Simulation summary

[GGA-PBEsol] rhombohedral Li3RhGe [R3m, no. 160]: net magnetization = 0.00 μ_B/atom
[GGA-PBE] L12 Pt3Ga: net magnetization = 0.00 μ_B/atom
[r²SCAN] tetragonal Sr2MnZn2Sb2O2 [I4/mmm, no. 139]: net magnetization = 0.00 μ_B/atom
[r²SCAN] hexagonal Y2CuSi3 [P6/mmm, no. 191]: net magnetization = 0.00 μ_B/atom
[r²SCAN] tetragonal MnInBi2 [I-42d, no. 122]: net magnetization = 1.00 μ_B/atom
[r2SCAN+rVV10] tetragonal RbMgP [P4/nmm, no. 129]: net magnetization = 0.00 μ_B/atom
[r²SCAN] hexagonal PbNb3S6 [P63/mcm, no. 193]: net magnetization = 0.00 μ_B/atom
[r²SCAN] tetragonal Li2AgSn2 [I41/amd, no. 141]: net magnetization = 0.00 μ_B/atom